Relaxed structures from a DFT study of SiH3SiHSiH3 adsorbed on Si-terminated tetragonal WSi2(112) precovered with 6.4 Br per nm²

They can include metastable forms and reference structures, such as a clean host or a free molecule. Learned potentials proposed many of the starting structures, and made any amorphous part.

A slab (Br8H7Si63W24), relaxed in rev-vdW-DF2 with the first 48 atoms held:
102
Lattice="12.8777 0 0 -3.2607 9.6582 0 0 0 27.5" pbc="T T F"
Si 3.079 3.092 6
Si 9.518 3.092 6
Si -0.154 6.311 6
Si 6.285 6.311 6
Si 3.051 9.531 6
Si 9.49 9.531 6
Si 5.51 2.3 6.67
Si 11.949 2.3 6.67
Si 2.276 5.519 6.67
Si 8.715 5.519 6.67
Si -0.957 8.739 6.67
Si 5.482 8.739 6.67
W 1.479 1.485 7.322
W 7.918 1.485 7.322
W 4.685 4.705 7.322
W 11.124 4.705 7.322
W 1.451 7.924 7.322
W 7.89 7.924 7.322
Si 3.887 0.671 7.973
Si 10.326 0.671 7.973
Si 0.654 3.89 7.973
Si 7.093 3.89 7.973
Si 3.86 7.109 7.973
Si 10.299 7.109 7.973
Si 3.085 3.098 8.643
Si 9.524 3.098 8.643
Si -0.148 6.317 8.643
Si 6.29 6.317 8.643
Si 3.057 9.537 8.643
Si 9.496 9.537 8.643
W 5.493 2.283 9.294
W 11.932 2.283 9.294
W 2.26 5.503 9.294
W 8.699 5.503 9.294
W -0.973 8.722 9.294
W 5.465 8.722 9.294
Si 1.462 1.468 9.946
Si 7.901 1.468 9.946
Si 4.668 4.688 9.946
Si 11.107 4.688 9.946
Si 1.435 7.907 9.946
Si 7.874 7.907 9.946
Si 3.893 0.676 10.616
Si 10.332 0.676 10.616
Si 0.66 3.896 10.616
Si 7.099 3.896 10.616
Si 3.866 7.115 10.616
Si 10.304 7.115 10.616
W 3.084 3.076 11.289
W 9.512 3.08 11.265
W -0.147 6.317 11.257
W 6.283 6.304 11.297
W 3.037 9.537 11.253
W 9.493 9.532 11.257
Si 11.959 2.285 11.874
Si 5.434 2.356 11.896
Si 2.287 5.507 11.893
Si 8.719 5.501 11.893
Si -0.963 8.733 11.871
Si 5.441 8.7 12.089
Si 8.077 1.405 12.582
Si 1.442 7.936 12.602
Si 1.467 1.448 12.743
Si 7.906 7.951 12.694
Si 4.717 4.705 12.846
Si 11.1 4.68 12.757
W 0.643 3.906 13.112
W 10.321 7.108 13.118
W 10.44 0.725 13.2
W 7.166 3.914 13.211
W 3.791 7.129 13.228
W 3.899 0.605 13.251
Si 9.573 3.058 13.85
Si -0.187 6.249 13.841
Si 6.532 6.24 13.845
Si 9.534 9.455 13.848
Si 2.961 3.346 13.864
Si 6.238 1.565 13.988
Si -0.688 2.256 14.485
Si -0.89 8.578 14.474
Si 2.649 8.995 14.531
Si 9.1 5.352 14.559
Si 2.139 5.66 14.562
Si 5.175 7.523 15.22
Br 3.359 1.872 15.63
Br 6.309 9.569 15.612
Br 6.564 3.191 15.777
H 11.073 5.284 16.747
Br -1.073 8.491 16.736
Br -0.591 2.108 16.754
Br 1.9 5.322 16.794
Br 2.539 9.06 16.823
Si 9.574 5.252 16.889
Br 5.335 6.622 17.263
H 8.521 8.289 17.427
H 9.088 2.066 17.509
Si 9.016 3.379 18.207
Si 8.946 7.099 18.22
H 7.638 3.565 18.756
H 7.828 6.673 19.113
H 10.108 7.457 19.088
H 9.982 3.376 19.351

A slab (Br8H7Si63W24), relaxed in rev-vdW-DF2 with the first 48 atoms held:
102
Lattice="12.8777 0 0 -3.2607 9.6582 0 0 0 27.5" pbc="T T F"
Si 3.079 3.092 6
Si 9.518 3.092 6
Si -0.154 6.311 6
Si 6.285 6.311 6
Si 3.051 9.531 6
Si 9.49 9.531 6
Si 5.51 2.3 6.67
Si 11.949 2.3 6.67
Si 2.276 5.519 6.67
Si 8.715 5.519 6.67
Si -0.957 8.739 6.67
Si 5.482 8.739 6.67
W 1.479 1.485 7.322
W 7.918 1.485 7.322
W 4.685 4.705 7.322
W 11.124 4.705 7.322
W 1.451 7.924 7.322
W 7.89 7.924 7.322
Si 3.887 0.671 7.973
Si 10.326 0.671 7.973
Si 0.654 3.89 7.973
Si 7.093 3.89 7.973
Si 3.86 7.109 7.973
Si 10.299 7.109 7.973
Si 3.085 3.098 8.643
Si 9.524 3.098 8.643
Si -0.148 6.317 8.643
Si 6.29 6.317 8.643
Si 3.057 9.537 8.643
Si 9.496 9.537 8.643
W 5.493 2.283 9.294
W 11.932 2.283 9.294
W 2.26 5.503 9.294
W 8.699 5.503 9.294
W -0.973 8.722 9.294
W 5.465 8.722 9.294
Si 1.462 1.468 9.946
Si 7.901 1.468 9.946
Si 4.668 4.688 9.946
Si 11.107 4.688 9.946
Si 1.435 7.907 9.946
Si 7.874 7.907 9.946
Si 3.893 0.676 10.616
Si 10.332 0.676 10.616
Si 0.66 3.896 10.616
Si 7.099 3.896 10.616
Si 3.866 7.115 10.616
Si 10.304 7.115 10.616
W 3.087 3.074 11.278
W 9.512 3.085 11.268
W -0.147 6.315 11.257
W 6.282 6.303 11.291
W 3.033 9.536 11.251
W 9.494 9.534 11.268
Si 5.438 2.348 11.897
Si 11.964 2.276 11.903
Si 2.292 5.5 11.888
Si 8.707 5.512 11.874
Si -0.964 8.739 11.875
Si 5.442 8.704 12.081
Si 8.061 1.41 12.578
Si 1.44 7.933 12.611
Si 11.124 4.684 12.718
Si 7.906 7.955 12.719
Si 1.461 1.454 12.751
Si 4.705 4.687 12.854
W 0.652 3.904 13.117
W 10.325 7.106 13.116
W 10.422 0.725 13.192
W 7.167 3.918 13.219
W 3.798 7.121 13.219
W 3.894 0.61 13.264
Si 9.587 3.066 13.842
Si -0.175 6.25 13.84
Si 6.493 6.25 13.832
Si 2.964 3.278 13.859
Si 9.521 9.486 13.88
Si 6.228 1.578 14.012
Si 9.075 5.404 14.484
Si 2.183 5.62 14.525
Si -0.901 8.566 14.483
Si 2.659 8.995 14.515
Si 12.049 2.398 14.569
Si 5.147 7.512 15.235
Br 6.181 9.619 15.57
Br 3.342 1.836 15.676
Br 6.604 3.143 15.796
Br 8.999 5.53 16.745
Br -0.977 8.34 16.741
Br 2.062 5.274 16.763
Br 2.557 9.04 16.812
Si 11.541 2.36 16.91
H 10.04 2.47 16.863
H 8.895 8.847 16.925
Br 5.392 6.683 17.293
Si 11.982 0.278 17.931
H -0.836 5.401 18.004
Si -0.726 3.997 18.482
H 0.332 0.374 18.777
H 7.552 9.608 18.805
H 0.634 3.732 19.035
H 11.154 3.779 19.579

A slab (Br8Si60W24), relaxed in rev-vdW-DF2 with the first 48 atoms held:
92
Lattice="12.8777 0 0 -3.2607 9.6582 0 0 0 27.5" pbc="T T F"
Si 3.079 3.092 6
Si 9.518 3.092 6
Si -0.154 6.311 6
Si 6.285 6.311 6
Si 3.051 9.531 6
Si 9.49 9.531 6
Si 5.51 2.3 6.67
Si 11.949 2.3 6.67
Si 2.276 5.519 6.67
Si 8.715 5.519 6.67
Si -0.957 8.739 6.67
Si 5.482 8.739 6.67
W 1.479 1.485 7.322
W 7.918 1.485 7.322
W 4.685 4.705 7.322
W 11.124 4.705 7.322
W 1.451 7.924 7.322
W 7.89 7.924 7.322
Si 3.887 0.671 7.973
Si 10.326 0.671 7.973
Si 0.654 3.89 7.973
Si 7.093 3.89 7.973
Si 3.86 7.109 7.973
Si 10.299 7.109 7.973
Si 3.085 3.098 8.643
Si 9.524 3.098 8.643
Si -0.148 6.317 8.643
Si 6.29 6.317 8.643
Si 3.057 9.537 8.643
Si 9.496 9.537 8.643
W 5.493 2.283 9.294
W 11.932 2.283 9.294
W 2.26 5.503 9.294
W 8.699 5.503 9.294
W -0.973 8.722 9.294
W 5.465 8.722 9.294
Si 1.462 1.468 9.946
Si 7.901 1.468 9.946
Si 4.668 4.688 9.946
Si 11.107 4.688 9.946
Si 1.435 7.907 9.946
Si 7.874 7.907 9.946
Si 3.893 0.676 10.616
Si 10.332 0.676 10.616
Si 0.66 3.896 10.616
Si 7.099 3.896 10.616
Si 3.866 7.115 10.616
Si 10.304 7.115 10.616
W 3.086 3.075 11.286
W 9.512 3.083 11.269
W -0.161 6.318 11.266
W 6.282 6.305 11.29
W 3.034 9.534 11.256
W 9.496 9.524 11.265
Si 5.44 2.346 11.895
Si 11.959 2.285 11.875
Si 2.296 5.504 11.892
Si 8.698 5.514 11.877
Si -0.961 8.738 11.871
Si 5.441 8.702 12.086
Si 8.062 1.402 12.582
Si 1.443 7.934 12.61
Si 1.473 1.45 12.749
Si 11.129 4.672 12.707
Si 7.899 7.954 12.705
Si 4.706 4.688 12.862
W 0.65 3.909 13.114
W 10.434 0.728 13.195
W 7.162 3.914 13.199
W 3.799 7.128 13.231
W 10.325 7.128 13.154
W 3.903 0.608 13.259
Si 6.48 6.244 13.829
Si 9.58 3.035 13.856
Si 2.963 3.315 13.87
Si -0.169 6.248 13.85
Si 9.543 9.488 13.854
Si 6.241 1.598 14.025
Si 9.113 5.336 14.36
Si -0.677 2.253 14.488
Si -0.853 8.564 14.493
Si 2.664 9.009 14.518
Si 2.171 5.639 14.56
Si 5.173 7.545 15.235
Br 6.321 9.583 15.625
Br 3.388 1.869 15.659
Br 6.729 3.152 15.851
Br -1.187 8.437 16.737
Br -0.733 2.231 16.757
Br 1.944 5.302 16.791
Br 2.5 9.021 16.808
Br 5.397 6.649 17.274
